At the LAK on r2SCAN geometries level, a Ga atom (neighbours O at 1.81, 1.88, 1.88 and 1.89 Å; nearest metal Ga at 2.88 Å; 2.05 Å from the defect) at an O vacancy (charge +1; the missing O was bonded to 2 Ga and 2 Zn; nearest metals Zn at 1.8 Å, Zn at 1.8 Å, Ga at 2.1 Å, Ga at 2.4 Å and Ga at 3.5 Å) in amorphous oxide of Ga and Zn in the atomic ratio 2:1 (remark: not checked against measurements; a learned potential made the glass; the isotropic part lacks core polarization; this form is never the stable one in HSE06) shows an isotropic hyperfine parameter for ⁶⁹Ga of 35.0 MHz, a smallest-magnitude principal component of the ⁶⁹Ga HFC tensor of 30.5 MHz, an intermediate-magnitude principal value of the ⁶⁹Ga hyperfine tensor of 31.6 MHz and a ⁶⁹Ga hyperfine tensor eigenvalue of greatest magnitude of 42.8 MHz.
According to LAK on r2SCAN geometries, a Ga atom (neighbours O at 1.81, 1.82 and 1.86 Å; nearest metal Ga at 2.85 Å; 1.35 Å from the defect) at an O vacancy with one H 3.4 Å away (charge 0; as H on metal; the missing O was bonded to 2 Ga and 1 Zn; the metals nearest to the vacant site are Ga at 1.3 Å, Ga at 2.0 Å, Zn at 2.6 Å, Zn at 3.1 Å and Zn at 3.4 Å) in a-InGaZnO (In:Ga:Zn = 1:1:2) (remark: not checked against measurements; a learned potential made the glass; the isotropic part lacks core polarization; this form is never the stable one in HSE06) has an isotropic hyperfine parameter for ⁶⁹Ga of 331 MHz, a smallest-magnitude principal component of the ⁶⁹Ga HFC tensor of 283 MHz, an intermediate-magnitude principal value of the ⁶⁹Ga hyperfine tensor of 287 MHz and a ⁶⁹Ga hyperfine tensor eigenvalue of greatest magnitude of 423 MHz.
At the HSE06 on r2SCAN geometries level, the metal with the most spin at an O vacancy holding one H (charge 0; with one electron trapped on metals) in a-InGaZnO (In:Ga:Zn = 1:3:6) (remark: not checked against measurements; a learned potential made the glass; this method's Ga and In couplings were 30 to 70% too small in two measured radicals; the isotropic part lacks core polarization; such forms are almost never the stable ones; some sites may ionize in a larger cell) shows an average Fermi contact coupling A_iso of ⁶⁹Ga over the 16 sites where that is Ga of 1997 MHz, a lowest ⁶⁹Ga Fermi-contact hyperfine coupling across 16 sites where that is Ga of 1046 MHz, a max. A_iso(⁶⁹Ga) of 16 sites where that is Ga of 3925 MHz, a 1σ spread of ⁶⁹Ga A_iso over 16 sites where that metal is Ga of 767 MHz, an isotropic ⁶⁹Ga hyperfine coupling (mean over the 13 sites where it's bonded to 3 O) of 2080 MHz and an isotropic ⁶⁹Ga hyperfine coupling (mean over the 3 sites where it's bonded to 3 O and 1 H) of 1639 MHz.
According to HSE06 on r2SCAN geometries, a Ga atom (neighbours O at 1.84, 1.87 and 1.89 Å; nearest metal Zn at 2.57 Å; 2.09 Å from the defect) with the most spin in its sphere at an O vacancy (charge +1; the missing O was bonded to 2 Ga and 1 Zn; nearest metals Zn at 1.4 Å, Ga at 2.1 Å, Ga at 2.5 Å, Ga at 2.7 Å and Ga at 3.3 Å) in amorphous oxide of Ga and Zn in the atomic ratio 1:2 (remark: not checked against measurements; a learned potential made the glass; this method's Ga and In couplings were 30 to 70% too small in two measured radicals; the isotropic part lacks core polarization; this form is never the stable one in HSE06) has an isotropic hyperfine parameter for ⁶⁹Ga of 1950 MHz, a smallest-magnitude principal component of the ⁶⁹Ga HFC tensor of 1869 MHz, an intermediate-magnitude principal value of the ⁶⁹Ga hyperfine tensor of 1870 MHz and a ⁶⁹Ga hyperfine tensor eigenvalue of greatest magnitude of 2113 MHz.
At the DFT-r2SCAN level, a Ga atom (neighbours O at 1.82, 1.82, 1.88 and 1.88 Å; nearest metal Ga at 3.03 Å; 3.62 Å from the defect) at an O vacancy holding two H (charge +1; as two H on metals; the missing O was bonded to 2 Ga and 1 Zn; nearest metals Ga at 1.8 Å, Ga at 2.2 Å, Zn at 2.3 Å, Ga at 2.9 Å and Ga at 3.2 Å) in amorphous oxide of Ga and Zn in the atomic ratio 5:1 (remark: a learned potential made the glass; the structure isn't a minimum in HSE06; this method's Ga and In couplings were 30 to 70% too small in two measured radicals; the isotropic part lacks core polarization; this form is never the stable one in HSE06) shows an isotropic hyperfine parameter for ⁶⁹Ga of -8.4 MHz, a smallest-magnitude principal component of the ⁶⁹Ga HFC tensor of -7.5 MHz, an intermediate-magnitude principal value of the ⁶⁹Ga hyperfine tensor of -8.4 MHz and a ⁶⁹Ga hyperfine tensor eigenvalue of greatest magnitude of -9.3 MHz.
At the LAK on r2SCAN geometries level, a Ga atom (neighbours O at 1.83, 1.83, 1.86 and 1.87 Å; nearest metal In at 2.97 Å; 3.98 Å from the defect) at an O vacancy holding one H (charge 0; as H on metal; the missing O was bonded to 1 In and 2 Ga; nearest metals Ga at 1.7 Å, In at 2.2 Å, Ga at 2.9 Å, Ga at 3.2 Å and Ga at 3.6 Å) in a-InGaZnO (In:Ga:Zn = 1:4:1) (remark: not checked against measurements; a learned potential made the glass; it may ionize in a larger cell; the isotropic part lacks core polarization; this form is never the stable one in HSE06) shows an isotropic hyperfine parameter for ⁶⁹Ga of 116 MHz, a smallest-magnitude principal component of the ⁶⁹Ga HFC tensor of 113 MHz, an intermediate-magnitude principal value of the ⁶⁹Ga hyperfine tensor of 113 MHz and a ⁶⁹Ga hyperfine tensor eigenvalue of greatest magnitude of 122 MHz.